PET-OMat-S (machine-learned potential) run on orthorhombic Hf2ZrPt3Zn3 intermetallic [Amm2] finished: compression modulus = 149 GPa
HSE06 run on orthorhombic TaRuNiCu intermetallic [Pmmm] finished: compression modulus = 237 GPa
PET-OMat-S (machine-learned potential) run on orthorhombic Mo4Pt3Ir intermetallic [Cmm2] finished: compression modulus = 269 GPa
PBEsol run on ilmenite cadmium metastannate finished: compression modulus = 145 GPa [experiment: CdSnO3 (phase not stated): bulk modulus = 185 GPa]
PBEsol run on cubic barium rhodium vanadium oxide (Ba2RhVO6) [Fm-3m] finished: compression modulus = 184 GPa
SevenNet-l3i5 (machine-learned potential) run on triclinic Ag2TaPO6 [P-1] finished: compression modulus = 55 GPa
PET-OMAD-S (machine-learned potential) run on orthorhombic Ag2HgGeS2Se2 [Fmm2] finished: compression modulus = 57 GPa
HSE06 run on hexagonal lanthanum palladium copper germanide (La2PdCuGe2) [P-6m2] finished: compression modulus = 84 GPa
PBEsol run on orthorhombic B4N2PAs [Pmm2] finished: compression modulus = 218 GPa
HSE06 run on LuZr3 [P-6m2] finished: compression modulus = 80 GPa
PBEsol run on orthorhombic beryllium cadmium selenide (BeCdSe2) [Pmn21] finished: compression modulus = 61 GPa
PET-OMat-S (machine-learned potential) run on La2AsSb [P4/mmm] finished: compression modulus = 55 GPa
HSE06 run on MgRuIrGa [F-43m] finished: compression modulus = 195 GPa
HSE06 run on cubic ZnAu3 intermetallic [Pm-3m] finished: compression modulus = 138 GPa
PBEsol run on monoclinic Sr2LaYAg2Se6 [Cm] finished: compression modulus = 52 GPa
PBEsol run on tetragonal NiCu2In intermetallic [P4/mmm] finished: compression modulus = 149 GPa
PET-OMAD-S+D3(BJ) (machine-learned potential) run on monoclinic Cd4Br5Cl3 [Pm] finished: compression modulus = 25 GPa
PBEsol run on tetragonal palladium zinc gallium phosphide (Pd4ZnGaP) [P4/mmm] finished: compression modulus = 171 GPa
PET-OMAD-S (machine-learned potential) run on monoclinic Cd3PBr2Cl [Pm] finished: compression modulus = 14 GPa
HSE06 run on Li3H2F [Immm] finished: compression modulus = 47 GPa
PET-OMat-S (machine-learned potential) run on rhombohedral hafnium vanadium molybdenum oxide (HfV2MoO6) [R3] finished: compression modulus = 170 GPa
PET-OMAD-S (machine-learned potential) run on hexagonal LaCu2Al3 intermetallic [P6/mmm] finished: compression modulus = 88 GPa
PET-OMat-S (machine-learned potential) run on tetragonal MoIr2Cu intermetallic [P4/mmm] finished: compression modulus = 239 GPa
LDA+SOC run on KRbNaInF6 [F-43m] finished: compression modulus = 53 GPa